First-principles data

Q: What does hybrid DFT (HSE06) give for Sc3CdGa2 (P4/mmm)?
A: The mean atomic volume is 20 Å³/atom.